First-principles data

According to B2GP-PLYP-D3(BJ)//ωB97X-D3(BJ), the gas-phase ion-pair formation e⁻ + ScCp2(SH) → ScCp(SH)⁺ + Cp⁻ + e⁻ (remark: not checked against measurements) has an Eth (thermochemical, 0 K) of 8.63 eV.

At the B2GP-PLYP-D3(BJ)//ωB97X-D3(BJ) level, the gas-phase dissociative ionization e⁻ + Co(MeCp)(chd) → Co(chd) + MeCp⁺ + 2 e⁻ (chd: 1,3-cyclohexadiene) (remark: not checked against measurements; the double hybrid and the other functionals disagree; a ground state's spin is unsure; spin-contaminated) shows an Eth (thermochemical, 0 K) of 13.82 eV.

At the CCSD(T)//ωB97X-D3(BJ) level, the gas-phase dissociative electron attachment e⁻ + Sb(OEt)3 → Sb(OEt)2⁻ + OEt (remark: not checked against measurements; a structure keeps a stray imaginary mode) shows an Eth (thermochemical, 0 K) of 2.11 eV.

According to r²SCAN-D4//ωB97X-D3(BJ), the gas-phase dissociative ionization e⁻ + SiF2(NMe2) → SiF2 + NMe2⁺ (rearranged) + 2 e⁻ (remark: not checked against measurements) has an Eth (thermochemical, 0 K) of 8.16 eV.

According to B2GP-PLYP-D3(BJ)//ωB97X-D3(BJ), the gas-phase ion-pair formation e⁻ + Y(NH2)(OEt)2 → Y(OEt)2⁺ + NH2⁻ + e⁻ (remark: not checked against measurements) has an Eth (thermochemical, 0 K) of 8.71 eV.

At the r²SCAN-D4//ωB97X-D3(BJ) level, the gas-phase dissociative electron attachment e⁻ + Pt(MeCp)HMe2 → PtHMe2 + MeCp⁻ (remark: not checked against measurements) shows an Eth (thermochemical, 0 K) of 1.63 eV.

At the B2GP-PLYP-D3(BJ)//ωB97X-D3(BJ) level, the gas-phase dissociative electron attachment e⁻ + As(SMe)3 → As(SMe)2 + SMe⁻ (remark: not checked against measurements) shows an Eth (thermochemical, 0 K) of 0.73 eV.

According to ωB97M-V//ωB97X-D3(BJ), the gas-phase ion-pair formation e⁻ + NbPhF4 → NbPhF3⁺ + F⁻ + e⁻ (remark: not checked against measurements) has an Eth (thermochemical, 0 K) of 9.14 eV.

According to r²SCAN-D4//ωB97X-D3(BJ), the gas-phase dissociative electron attachment e⁻ + VH(NHMe)3 → VH(NHMe)2⁻ + NHMe (remark: not checked against measurements) has an Eth (thermochemical, 0 K) of 2.67 eV.

At the ωB97M-V//ωB97X-D3(BJ) level, the gas-phase dissociative ionization e⁻ + MnCp(CO)(CNMe) → MnCp(CNMe)⁺ + CO + 2 e⁻ (CNMe: methyl isocyanide) (remark: not checked against measurements; a ground state's spin is unsure) shows an Eth (thermochemical, 0 K) of 5.84 eV.

At the PBE0-D3(BJ)//ωB97X-D3(BJ) level, the gas-phase dissociative ionization e⁻ + SiBr(NMe2)2 → SiBr(NMe2) + NMe2⁺ (rearranged) + 2 e⁻ (remark: not checked against measurements) shows an Eth (thermochemical, 0 K) of 7.88 eV.

According to r²SCAN-D4//ωB97X-D3(BJ), the gas-phase dissociative ionization e⁻ + MgCp(vinyl) → Mg(vinyl) + Cp⁺ + 2 e⁻ (remark: not checked against measurements) has an Eth (thermochemical, 0 K) of 11.68 eV.

According to CCSD(T)//ωB97X-D3(BJ), the gas-phase dissociative ionization e⁻ + RhCp(C2H4) → RhCp + C2H4⁺ + 2 e⁻ (remark: not checked against measurements; some of this molecule's thresholds have a large triples correction) has an Eth (thermochemical, 0 K) of 12.48 eV.

According to CCSD(T)//ωB97X-D3(BJ), the gas-phase dissociative ionization e⁻ + ZnMe(tBu) → Zn(tBu) + CH3⁺ + 2 e⁻ (remark: not checked against measurements) has an Eth (thermochemical, 0 K) of 12.84 eV.

According to ωB97M-V//ωB97X-D3(BJ), the gas-phase dissociative electron attachment e⁻ + Cu(acac)(C2Me2) → Cu(C2Me2)⁻ (as loosely held pieces) + acac (C2Me2: 2-butyne, acac: acetylacetonato) (remark: not checked against measurements) has an Eth (thermochemical, 0 K) of 3.70 eV.

At the PBE0-D3(BJ)//ωB97X-D3(BJ) level, the gas-phase dissociative electron attachment e⁻ + CrCpF → CrCp⁻ + F (remark: not checked against measurements) shows an Eth (thermochemical, 0 K) of 4.63 eV.